Computed values

| Formula | Space group | Case | Functional | Minimum surface energy among terminations of the (110) plane [J/m2] |
|---|---|---|---|---|
| rhombohedral silicon nitride | R$\bar{3}$, No. 148 | face: (1 1 0) | DFT (r2SCAN) | 0.80 |